* S at the Σ3 (111)[1-10] symmetric tilt grain boundary of bcc Mo, one impurity atom per 0.69 nm²: DFT-r2SCAN (remark: only its sign was checked against measurements) effect of solute on work of separation, per solute atom, Rice-Wang (positive = cohesion-enhancing, negative = embrittling), ground-state solute site on either fracture surface -2.03 eV, ΔW_sep (solute at its lowest-energy fracture-surface site) -0.47 J/m²
* S at the Σ9 (114)[1-10] symmetric tilt grain boundary in fcc Cu, one solute atom per 1.08 nm²: DFT-PBEsol (remark: only its sign in r2SCAN was checked against measurements) change in ideal work of separation per segregant atom, Rice-Wang thermodynamic model, segregant remaining at its as-fractured site (negative if embrittling) -1.17 eV
* W segregating to the (21-31) twin boundary of hexagonal close-packed Ru, one impurity atom per 0.93 nm²: DFT-r2SCAN (remark: only its sign was checked against measurements; the host has moments that may be an artifact) effect of solute on work of separation, per solute atom, Rice-Wang (positive = cohesion-enhancing, negative = embrittling), ground-state solute site on either fracture surface -0.10 eV, ΔW_sep (solute at its lowest-energy fracture-surface site) -0.02 J/m²